DFT results

Compound & Space group & System & Method & Remark & Electron effective mass [m_0] \\
\hline
Ba$_{2}$TiSnO$_{6}$ & P4/mmm & P = 3 GPa & DFT (r2SCAN) & doubtful & 0.73 \\